r2SCAN run on phosphorus impurity at the CSL Σ3 (112)[11̄0] symmetric tilt boundary in face-centred cubic rhodium, solute coverage of one atom per 0.71 nm² (remark: not checked against measurements) finished: E_seg^FS (substitutional site in bulk Rh → most stable site on either fracture surface, negative = bound) = -2.51 eV